{"formula": "Mo₃S₄Te₄W", "case": "nanosheet", "xc": "PBE0@PBE", "remark": "doubtful", "ionization potential [eV]": 6.4}
{"formula": "Cd₂S₃TeZn₂", "sg": "P3m1, no. 156", "case": "(112̄0) slab, 4.0 Å slab", "xc": "PBEsol+D3", "ionization potential [eV]": 6.0}
{"formula": "3C-silicon carbide", "sg": "F4̄3m, no. 216", "case": "(110) slab, 6.2 Å film with H-terminated surfaces", "xc": "HSE", "ionization potential [eV]": 5.8}
{"formula": "CdHgTe2", "sg": "R3m", "case": "(11-20) surface, 6.9 Å film", "xc": "PBE+D3(BJ)", "ionization potential [eV]": 4.9}
{"formula": "indium monosulfide", "case": "V_{In}⁰ in a sheet, 36-atom simulation cell", "xc": "HSE", "ionization potential [eV]": 6.4}
{"formula": "aluminum arsenide", "case": "(110) slab, 6.0 Å slab", "experiment": "AlAs (F-43m): ionisation energy = 6 eV", "xc": "r2SCAN+D3(BJ)", "ionization potential [eV]": 5.6}
{"formula": "GeO₄Si", "sg": "P2₁, no. 4", "case": "(001) slab, 7.0 Å slab", "xc": "GGA-PBEsol", "ionization potential [eV]": 8.1}
{"formula": "TlSbTe2", "sg": "R-3m", "case": "(11-20) surface, 4.5 Å film", "xc": "GGA-PBE", "ionization potential [eV]": 4.7}